First-principles data

formula, symmetry, system, functional, electron affinity χ [eV]
HfBaS3, P3m1, "(11-20)-oriented surface, 6.7 Å thin film", PBEsol, 3.42